Formula & Symmetry & System & Functional & Result \\
\hline
Y$_2$SeO$_6$ & I$\bar{4}$2m, no. 121 & (110) biaxial strain, ε = -3% & LDA & CBM effective mass 0.68 m0 \\
Hg$_3$Zn$_3$SSe$_5$ & P3m1, no. 156 & - & GGA-PBEsol & G$_H$ 18.85 GPa; E$_{Hill}$ 50.97 GPa; elastic tensor component C$_{11}$ 79.59 GPa; elastic tensor component C$_{12}$ 45.13 GPa; elastic tensor component C$_{13}$ 40.66 GPa; elastic tensor component C$_{33}$ 108.6 GPa \\